Calculations on RbPb2CeBr8 (P2/m, monoclinic) with r²SCAN+U shifted to the HSE06 gap yield a refractive index at long wavelengths of 1.83, an electronic permittivity of 3.34, a refractive index at 589 nm of 1.87, a birefringence at long wavelengths of 0.056, a birefringence at 589 nm of 0.061 and a Abbe number of 28.

Calculations on SbAsTe3 (Pnma, orthorhombic) with r²SCAN+rVV10 shifted to the HSE06 gap yield a refractive index at long wavelengths of 5.16, an electronic permittivity of 26.6, a refractive index at 589 nm of 5.46, a birefringence at long wavelengths of 0.680, a birefringence at 589 nm of 1.101 and an onset of direct absorption at 1 per μm of 0.96 eV.